Calculated properties

| compound | space group | system | method | remark | result |
|---|---|---|---|---|---|
| rhombohedral Pb$_5$I$_2$F$_8$ | R3m | - | r²SCAN and r²SCAN+rVV10 | has imaginary modes | electronic part of the relative permittivity (ε$_{el}$) 4.42; refractive index 2.10; birefringence 0.034; reflectance in the transparent region below the gap 0.126; clamped-ion polarisability 37.9 Å³ per formula unit; highest polar LO phonon frequency 402 cm-1 |
| β-Y2NCl3 | C2/m | at 300 K | r²SCAN | - | third-order force as a percentage of the second-order force for classical thermal displacements 16; % of heat-carrying phonon scattering from 4ph processes 6; percentage contribution of tunneling to thermal conductivity 4 |
| tetragonal Lu$_2$Si$_2$O$_7$ | P4$_3$2$_1$2 | T = 600 K | r²SCAN | - | median mean free path of heat carriers 27 nm; median group velocity v$_g$ of the heat carriers 2.8 km/s; τ$_{median}$ of heat-conducting phonons 8.6 ps |
| YOF | Pbca | - | r²SCAN | - | one-dimensional r.m.s. amplitude of vibration of yttrium atoms at 0 K 0.034 Å; one-dimensional r.m.s. amplitude of vibration of oxygen atoms at 0 K 0.054 Å; one-dimensional r.m.s. amplitude of vibration of fluorine atoms at 0 K 0.060 Å |
| LaTiAsO2 | Cmcm | holes | r²SCAN+SOC | The undoped crystal's own electrons and holes change the coefficient by 10 μV/K or more up to 10¹⁹ per cm³ at 300 K, up to 10²⁰ at 600 K and up to 10²⁰ at 900 K, and the second set's often at heavier doping and lower temperature too. Those values, of which some even have their sign reversed, hang on the overlap, and on giving electrons and holes the same relaxation time. r2SCAN can close a real gap. HSE06 gives these bands a gap of 0.04 eV | absolute Seebeck coefficient S(T = 600 K) at doping level N = 1e+18 cm⁻³ -23 μV/K; absolute Seebeck coefficient S(T = 600 K) at doping level N = 1e+19 cm⁻³ -5 μV/K; absolute Seebeck coefficient S(T = 600 K) at doping level N = 1e+20 cm⁻³ 67 μV/K |
| monoclinic CrMnY$_2$O$_6$ | P2$_1$/c | - | r²SCAN+U | without LO-TO splitting | ω$_{max}$(Γ) 672 cm-1 |
| rhombohedral Ac$_2$SiI$_2$ | R$\bar{3}$m | T = 600 K | r²SCAN+rVV10 | - | median mean free path of heat carriers 17 nm; median group velocity v$_g$ of the heat carriers 1.4 km/s; τ$_{median}$ of heat-conducting phonons 11 ps |
| trigonal MgBi$_2$Ba$_3$O$_9$ | P$\bar{3}$m1 | free holes | r²SCAN+SOC | The undoped crystal's own electrons and holes change the coefficient by 10 μV/K or more up to 10²¹ per cm³ at 300 K, up to 10²¹ at 600 K and up to 10²¹ at 900 K, and the second set's often at heavier doping and lower temperature too. Those values, of which some even have their sign reversed, hang on the overlap, and on giving electrons and holes the same relaxation time. r2SCAN can close a real gap. HSE06 gives these bands a gap of 0.74 eV | peak thermoelectric power factor per relaxation time at 300 K 25 ×10¹⁰ W/(m K² s); peak thermoelectric power factor per relaxation time at 600 K 32 ×10¹⁰ W/(m K² s); peak thermoelectric power factor per relaxation time at 900 K 25 ×10¹⁰ W/(m K² s) |
| tetragonal BiCa$_2$Ba$_2$SbS | I4mm | - | r²SCAN+rVV10 and r²SCAN | - | vibrational frequency with the highest IR intensity 386 cm-1; I$_{IR}$ of the strongest band 758 km/mol; total infrared intensity 2400 km/mol; highest polar LO phonon frequency 398 cm-1 |
| monoclinic CaMgAsO$_4$F | C2/c | CB electrons | r²SCAN+SOC | - | absolute Seebeck coefficient S(T = 300 K) at doping level N = 1e+18 cm⁻³ -402 μV/K; absolute Seebeck coefficient S(T = 300 K) at doping level N = 1e+19 cm⁻³ -212 μV/K; absolute Seebeck coefficient S(T = 300 K) at doping level N = 1e+20 cm⁻³ -68 μV/K |
| orthorhombic GaSr$_3$P$_3$ | Cmce | - | r²SCAN+rVV10 | - | specific heat c$_v$ at 298 K 0.384 J/(g K) |
| cubic RhZnBa$_2$O$_6$ | Fm$\bar{3}$m | - | r²SCAN and HSE06 | - | electronic part of the relative permittivity (ε$_{el}$) 7.00; vibrational part of the static dielectric constant 25.3; refractive index 2.65; birefringence 0.000; reflectance in the transparent region below the gap 0.204; clamped-ion polarisability 20.9 Å³ per formula unit |
| laurionite-type PbOHBr | - | CB electrons | HSE06+SOC | - | absolute Seebeck coefficient S(T = 600 K) at doping level N = 1e+18 cm⁻³ -669 μV/K; absolute Seebeck coefficient S(T = 600 K) at doping level N = 1e+19 cm⁻³ -471 μV/K; absolute Seebeck coefficient S(T = 600 K) at doping level N = 1e+20 cm⁻³ -276 μV/K; absolute Seebeck coefficient S(T = 600 K) at doping level N = 1e+21 cm⁻³ -106 μV/K |
| trigonal FeNiAgF$_6$ | P$\bar{3}$1c | T = 300 K | r²SCAN+U | - | median v$_g$ (heat carriers, lowest-κ direction) 1.2 km/s; median relaxation time of heat-carrying phonons along the lowest-κ direction 4.4 ps |
| monoclinic TaLaO$_4$ | C2/c | T = 300 K | r²SCAN | - | third-order force as a percentage of the second-order force for classical thermal displacements 14; % of heat-carrying phonon scattering from 4ph processes 9; percentage contribution of tunneling to thermal conductivity 11 |
| cubic VCsN$_2$ | Fd$\bar{3}$m | - | r²SCAN | - | Cs-projected mean phonon frequency 76 cm-1; V-projected mean phonon frequency 378 cm-1; N-projected mean phonon frequency 434 cm-1 |